With r2SCAN, we obtain for Nb12ZnGa3 [Pmmm] a ρλ along the worst axis of 10.3 ×10⁻¹⁶ Ω m². Calculations on FeCu₇La₆Sr₂O₂₀ [#6] with r²SCAN+U yield a ΔHf of -2.42 eV atom⁻¹. Calculations on Ga₂ZnCa₈ [#12] with r2SCAN yield a number of 3d electrons per zinc atom in filled states of 10, a zinc 3d band centre (filled states only, Fermi level at zero) of -6.97 eV, a number of 4s electrons per gallium atom in filled states of 1.7, a gallium 4s band centre (filled states only, Fermi level at zero) of -5.71 eV, a number of 4p electrons per gallium atom in filled states of 3.9 and a gallium 4p band centre (filled states only, Fermi level at zero) of -1.11 eV. Calculations on Zr₂MgRb₂Se₆ [#12] with r²SCAN+rVV10 shifted to the HSE06 gap yield a calculated absorption onset relative to the band gap of 0.56 eV, a direct absorption edge (α = 10 μm⁻¹) of 2.58 eV, an α_dir(589 nm) of 0.00 per μm and an ideal solar conversion efficiency of a 0.5 micron thick PV cell without phonon-assisted absorption of 10.1 %. With r2SCAN, we obtain for In₃Ca₄ [#148] an elastic modulus c15 of 8.1 GPa. Calculations on V₃AsN [#63] with r2SCAN yield a volume-normalised absorption cross-section of a small spherical particle in water over 400–700 nm of 14 μm²/μm³ and a volume-normalised absorption cross-section of a small spherical particle in water over 700–1350 nm of 4.6 μm²/μm³. Calculations on ZnCo₂MnN [#123] with r2SCAN yield a principal component of the electric field gradient at the nitrogen site of -1.27 ×10²¹ V/m², a η of the EFG at N of 0.00, a magnitude of the N quadrupole coupling constant of 0.629 MHz and a highest zero-field quadrupole resonance frequency of the N nuclei of 0.472 MHz. Calculations on Li2TaO3 [Fddd] with r2SCAN yield a number of 5d electrons per tantalum atom in filled states of 2.8, an occupied Ta 5d band centre relative to the VBM of -5.19 eV, a number of 2p electrons per oxygen atom in filled states of 5.1 and an occupied O 2p band centre relative to the VBM of -5.56 eV. Calculations on Au₁₁CuCa [#12] with r2SCAN yield a number of 3d electrons per copper atom in filled states of 9.8, a copper 3d band centre (filled states only, Fermi level at zero) of -2.47 eV, a number of 5d electrons per gold atom in filled states of 9.8 and a gold 5d band centre (filled states only, Fermi level at zero) of -4.32 eV. With r²SCAN+rVV10, we obtain for PbO [Pnma] a ΔHf of -1.24 eV atom⁻¹. Experimentally, PbO (phase not stated) has a formation enthalpy of -217.86 kJ/mol (298 K). With r2SCAN, we obtain for Al₂Pd₇Ca₃ [#166] a shear modulus μ of 41.9 GPa, a modulus of elasticity in tension of 111 GPa, a Poisson coefficient of 0.32, a theoretical density of 6.92 g/cm³, a bulk modulus of elasticity of 103 GPa and an AU of 0.45. Calculations on TaNi3Pd2 [Cmmm] with r2SCAN yield a ρλ along the worst axis of 21.8 ×10⁻¹⁶ Ω m². With r²SCAN+U+rVV10, we obtain for MnRaCl₅ [#9] an E above hull of 0.0 meV per atom, a theoretical density of 4.25 g/cm³ and a spin-orbit-corrected formation energy per atom of -1.965 eV atom⁻¹. Calculations on UYRa₂O₆ [#87] with r²SCAN+U yield a density-of-states mass of conduction electrons of 7.8 m_e, a 300 K effective density of conduction-band states NC of 5.5e+20 per cm³, a CB1–CB2 separation within the CBM spin channel of 0.02 eV, a hole density-of-states effective mass of 31 m_e, a hole effective density of states (Nv) at room temperature of 4.4e+21 per cm³ and a splitting between the top valence band and the next same-spin band of 1.33 eV. Calculations on BiNiLa [#216] with r2SCAN yield an elastic modulus c11 of 173 GPa, an elastic modulus c12 of 28.5 GPa and an elastic modulus c44 of 26.6 GPa. With HSE06, we obtain for IrFeLi₃O₅ [#2] a largest sphere-integrated Fe moment magnitude of 3.96 Bohr magnetons and a largest sphere-integrated O moment magnitude of 0.17 Bohr magnetons. With r2SCAN, we obtain for CaZn₂(OH)₆·2H₂O [#14] an elastic modulus c11 of 83.1 GPa, an elastic modulus c12 of 37.9 GPa, an elastic modulus c13 of 21.3 GPa, an elastic modulus c22 of 65.7 GPa, an elastic modulus c23 of 15.0 GPa and an elastic modulus c33 of 50.5 GPa. With r2SCAN, we obtain for ScLaSi₄ [#55] an ε1 at 633 nm of -7.7 and an imaginary part of the relative permittivity at 633 nm of 23. Calculations on NbTaFeO₆ [#102] with r²SCAN+U shifted to the HSE06 gap yield a refractive index in the long-wavelength limit of 2.34, a high-frequency dielectric constant of 5.46, a n(589 nm) of 2.48, a static electronic birefringence of 0.085, a refractive-index anisotropy at 589 nm of 0.137 and a direct absorption edge (α = 1 μm⁻¹) of 2.57 eV. With r²SCAN+rVV10, we obtain for InCdCsBr₄ [#11] a number of 5p electrons per indium atom in filled states of 0.9, a number of 4p electrons per bromine atom in filled states of 5.6 and an occupied Br 4p band centre relative to the VBM of -2.18 eV. With r2SCAN, we obtain for GaIn₆Mg₂ [#12] an unscreened free-electron (Drude) plasma energy of 7.41 eV, a lowest of the three principal unscreened plasma energies of 7.00 eV, an energy of the lowest-lying plasmon of 11.47 eV, a LSPR quality factor −ε′/ε″ (λ = 633 nm) of 1.8, a solar absorptivity of the opaque material of 13 % and a light transmittance τv of a 10 nm layer of 14 %. With r²SCAN+rVV10, we obtain for AgTe₂Se₃ [#71] a Fermi-level DOS including spin-orbit effects of 0.39 per eV per atom. Calculations on Pd₅Ti₆Sb [#65] with r2SCAN yield a volume per atom of 16.1 A^3/atom. With r2SCAN, we obtain for LaCuGe3 [Cmmm] a magnitude of the Cu quadrupole coupling constant of 5.84 MHz and a highest zero-field quadrupole resonance frequency of the Cu nuclei of 2.92 MHz. With r2SCAN, we obtain for OsInBaO₆ [#149] an abs(m_spin) on Os (SOC) of 0.34 Bohr magnetons. With r2SCAN, we obtain for RbPd(SO4)2 [P-1] a net magnetic moment μ of 0.08 μ_B/atom. Calculations on CdBiSb [C2/m] with r²SCAN+rVV10 yield an avg. Bader vol. (Cd) of 23.9 Å³, an avg. Bader vol. (Bi) of 30.8 Å³ and an avg. Bader vol. (Sb) of 31.4 Å³. With r2SCAN, we obtain for ScInTeO6 [P312] a ΔHf of -2.05 eV atom⁻¹. Calculations on IrNi₂W [#59] with r2SCAN yield a mean Bader charge on tungsten atoms of 1.06 e, a mean Bader charge on nickel atoms of -0.09 e and a mean Bader charge on iridium atoms of -0.87 e. Calculations on Bi₃Sc₄Se [#65] with r²SCAN+rVV10 yield an interband contribution to ε2 at 0.5 eV of 7.4, an interband contribution to ε2 at 0.75 eV of 9.6, an interband contribution to ε2 at 1 eV of 11, an interband contribution to ε2 at 1.25 eV of 12, an interband contribution to ε2 at 1.5 eV of 13 and an interband contribution to ε2 at 2 eV of 13. With r²SCAN+U, we obtain for Ca2CoF6 [P21/c] a θCW of 0.22 K. Calculations on Al₂Ir₂NiCoV₂ [#115] with r2SCAN yield a principal component of the electric field gradient at the aluminum site of -0.24 ×10²¹ V/m², a η of the EFG at Al of 0.51, a magnitude of the Al quadrupole coupling constant of 0.866 MHz and a highest zero-field quadrupole resonance frequency of the Al nuclei of 0.249 MHz.